Simulation summary

At the r2SCAN+rVV10 level, a surface Hf atom (bonded to 6 O, and to N of the adsorbate; 3.0 Å below the adsorbate-free surface's top heavy atom) beside the adsorbed product of the step O-H* + ZrCp(NMe2)3 → O-Zr(C5H5)(NMe2)2* + HNMe2 on a-HfO2 functionalized with OH at 6.7 groups/nm² (adsorbate coverage of 0.84 per nm²) (remark: one small patch, and a learned potential made the glass; the product may have lower forms) shows a shortest bond length Hf-O of 2.07 Å, a longest bond length Hf-O of 2.29 Å and a bond length Hf-N (to the adsorbate) of 2.32 Å.
At the r2SCAN ΔSCF on r2SCAN+rVV10 geometries level, a Hf atom (in a molecule with no bond to the surface; bonded to O and 11 C) of intact adsorbed Hf(MeCp)2Me(OMe) on α-cristobalite SiO2(101) slab terminated by 2.4 Me3SiO and 2.4 OH groups per nm² of surface (adsorbate coverage of 0.61 per nm²) (remark: its lab check passed, but had no case like this; one of several forms of this termination; its calibration, in a metal, may not carry over; less sure for a transition metal in a compound) shows a core-level Hf 4f7/2 binding energy (from the vacuum level of the adsorbate-free surface, calibrated to one measured line) of 20.11 eV.